Task: estimate the GAM result for MnCl2Br2 in P-1, triclinic.
Answer: largest spin moment on one atom 3.417 μB

Q: What does r²SCAN give for the cadmium osmium fluoride CdOsF6 in R-3, rhombohedral (remark: doubtful: differences from other cells or methods may come from unequal k-meshes, smearings or other settings)?
A: The largest spin moment on one atom is 1.203 μB.

Task: estimate the HSE result for Cs2MoOBr5(100) surface in I4mm, tetragonal (3.7 Å thick film).
Answer: largest spin moment on one atom 0.479 μB

Q: What does r²SCAN give for a neutral missing Li atom (site 5 of 5) in Li8TeSe3O16 in P2, monoclinic (28-atom supercell) (remark: doubtful: the cell, or its vacuum, may be too small for this result)?
A: The largest spin moment on one atom is 0.432 μB.

Task: estimate the mBJ result for Ge on the B site (site 1 of 2) in YAB (YAl3B4O12) (on 1 of 8 sublattice sites) (remark: doubtful: differences from other cells or methods may come from unequal k-meshes, smearings or other settings).
Answer: largest spin moment on one atom 0.437 μB

Q: What does r²SCAN give for SrCuCrS3 in P21/m?
A: The largest spin moment on one atom is 2.905 μB.

Task: estimate the HSE result for Cr on the Bi site in bismuth aluminum oxide Bi2Al4O9 in Pbam, orthorhombic (on 1 of 4 sublattice sites) (remark: doubtful: two programs disagree under PBEsol).
Answer: largest spin moment on one atom 2.483 μB

Task: estimate the r²SCAN result for the calcium manganese fluoride CaMnF6 in Fm-3m, cubic.
Answer: largest spin moment on one atom 2.755 μB